amorphous In-Ga-Zn oxide (In:Ga:Zn = 2:1:1), In atom (with a share of the trapped electrons; neighbours O at 2.13, 2.15 and 2.16 Å; nearest metal Ga at 2.64 Å; 1.73 Å from the defect) at an O vacancy with one H 2.3 Å away (charge -1; as H on metal; the missing O was bonded to 1 In and 2 Ga; the metals nearest to the vacant site are Ga at 1.7 Å, In at 1.7 Å, Ga at 2.2 Å, Zn at 3.2 Å and In at 3.2 Å) | LAK on r²SCAN geometries (remark: such values missed their lab check, which had only other elements; a learned potential made the glass; it may ionize in a larger cell; metals trap two of the electrons, and in HSE06 such forms are almost never as stable as charge +1) | ¹¹⁵In quadrupole coupling C_Q (eQV_zz/h) 293 MHz | electric field gradient asymmetry parameter 0.85
In-Ga-O in the amorphous phase (In:Ga at. ratio 1:2), In atom (bonded to 5 O; 3.80 Å from the defect) at an O vacancy (charge +2; the missing O was bonded to 1 In and 2 Ga; nearest metals Ga at 2.4 Å, In at 2.5 Å, Ga at 2.5 Å, In at 3.1 Å and Ga at 3.6 Å) | r2SCAN (remark: such values missed their lab check, which had only other elements; a learned potential made the glass; includes a lasting rearrangement of the glass) | ¹¹⁵In quadrupole coupling C_Q (eQV_zz/h) -120 MHz | electric field gradient asymmetry parameter 0.18
amorphous In-Ga-Zn oxide (In:Ga:Zn = 10:1:1), In atom (bonded to 6 O at 2.10 to 2.41 Å), defect-free, quenched sample 5 | HSE06 on r²SCAN geometries (remark: such values missed their lab check, which had only other elements; a learned potential made the glass) | ¹¹⁵In quadrupole coupling C_Q (eQV_zz/h) 239 MHz
amorphous In2O3, In atom (bonded to 4 O; to 5 O without the defect; 2.31 Å from the defect) at an O vacancy with one H 2.6 Å away (charge -1; as H on metal; the missing O was bonded to 4 In; the metals nearest to the vacant site are In at 1.8 Å, In at 2.1 Å, In at 2.3 Å, In at 3.0 Å and In at 3.9 Å) | HSE06 on r²SCAN geometries (remark: such values missed their lab check, which had only other elements; a learned potential made the glass; it may ionize in a larger cell; metals trap two of the electrons, and in HSE06 such forms are almost never as stable as charge +1) | ¹¹⁵In quadrupole coupling C_Q (eQV_zz/h) -160 MHz
amorphous In-Zn oxide (In:Zn = 5:1), In atom (bonded to 5 O; 3.93 Å from the defect) at interstitial H (charge +1; as a hydroxyl; nearest metals Zn at 2.4 Å, In at 2.7 Å, In at 2.8 Å, In at 3.0 Å and In at 3.5 Å) | LAK on r²SCAN geometries (remark: such values missed their lab check, which had only other elements; a learned potential made the glass) | ¹¹⁵In quadrupole coupling C_Q (eQV_zz/h) 247 MHz
amorphous phase of In-Ga-Zn-O with 3:1:1 cation stoichiometry, In atom (bonded to 6 O; 3.74 Å from the defect) at an O vacancy holding one H (charge -1; as H on metal; the missing O was bonded to 4 In; nearest metals In at 2.2 Å, In at 2.3 Å, In at 2.5 Å, In at 2.6 Å and Ga at 3.5 Å) | LAK on r²SCAN geometries (remark: such values missed their lab check, which had only other elements; a learned potential made the glass; it may ionize in a larger cell; metals trap two of the electrons, and in HSE06 such forms are almost never as stable as charge +1) | ¹¹⁵In quadrupole coupling C_Q (eQV_zz/h) 166 MHz
amorphous phase of In-Ga-Zn-O with 4:1:1 cation stoichiometry, In atom (bonded to 6 O at 2.06 to 2.26 Å), defect-free, quenched sample 5 | r2SCAN (remark: such values missed their lab check, which had only other elements; a learned potential made the glass) | ¹¹⁵In quadrupole coupling C_Q (eQV_zz/h) 211 MHz | electric field gradient asymmetry parameter 0.57
amorphous In-Zn oxide (In:Zn = 2:1), In atom (bonded to 4 O; 3.04 Å from the defect) at an O vacancy (charge +2; the missing O was bonded to 3 In and 1 Zn; nearest metals In at 2.3 Å, Zn at 2.4 Å, In at 2.7 Å, In at 2.8 Å and In at 3.0 Å) | HSE06 on r²SCAN geometries (remark: such values missed their lab check, which had only other elements; a learned potential made the glass; includes a lasting rearrangement of the glass) | ¹¹⁵In quadrupole coupling C_Q (eQV_zz/h) -301 MHz